Computed values

1. Al3PSb2 [I-4m2], at 6 GPa: r²SCAN relative volume variation -7.542 %
2. Cs2Ba2AsSb [P4mm], P = 1 GPa: r²SCAN relative volume variation -6.279 %
3. Ni2B [I4/mcm], at 6 GPa: r²SCAN relative volume variation -2.053 %
4. InAl3P2As2 [R3m], P = 4 GPa: r²SCAN relative volume variation -4.589 %